First-principles data

MgZn4O5 (space group R3m) by PBE+D3(BJ) -> formation energy -1.7 eV/atom